Calculated properties

Crystal & System & Functional & Remark & Fermi contact contribution to the ⁵¹V hyperfine coupling [MHz] & Dipolar ⁵¹V hyperfine coupling T (A∥ = a_iso + 2T) [MHz] \\
\hline
zinc-blende SiGe & vanadium at the Si position, an ordered alloy, charge -1, spin 1, about Td symmetry, nucleus: V with 4 Ge at 2.47 Å, part of the defect and with the most spin & PBEsol on HSE06 geometries & transition-metal guests' couplings missed their lab check; the orbital term is left out, and may be large & -32.5 & 0.00 \\